Simulation summary

## O vacancy near the amorphous Al2O3/amorphous SiO2 interface, 1.4 Å deep in the a-SiO2 layer measured from interface 2, bonded to 1 Al and 1 Si
HSE06 hybrid DFT results
remark: one site in one model; shallow levels aren't counted
thermodynamically stable charge state with EF at the valence band maximum of amorphous Al2O3: 2 e
charge state of lowest formation energy at the conduction band minimum of amorphous Al2O3: 0.00 e